Simulation summary

Task: estimate the PBE result for β-stannous telluride.
Answer: calculated gap between filled and empty levels 0.116 eV

Q: What does r²SCAN give for a neutral vacancy on the phosphorus sublattice (site 2 of 2) in ordered In$_{0.5}$Al$_{0.5}$P$_{0.75}$As$_{0.25}$ (Pmm2, #25) (32-atom simulation cell) (remark: doubtful)?
A: The net spin moment of the cell is 0.277 μB and the largest spin moment on one atom is 0.040 μB.